## BaRhPuO6 (space group P-31c)
r2SCAN+U results
E above hull: 127 meV per atom
mass per unit volume: 6.73 g cm⁻³

## Sr(BF4)(PF6) (space group P-62m)
DFT (r2SCAN) results
E above hull: 0.0 meV per atom
cohesive energy: 4.85 eV/atom
mass per unit volume: 3.11 g cm⁻³